| formula | space group | case | method | remark | calculated E_g [eV] |
|---|---|---|---|---|---|
| CsInVCl6(11-20) | #149 | 6.5 Å thick film | HSE06 | not the ground state | 2.5 |
| V5W4Ru | #123 | - | AM05 | - | 0.0 |
| Pd4Au5 | - | film with its surfaces parallel to the (001) planes, around 12 Å thick, {100} surface in the parent cubic setting, substitutional Ag on the outermost Au sites | HSE12 | - | 0.0 |
| Ba4GaO | Pmn21 | - | r²SCAN | - | 0.0 |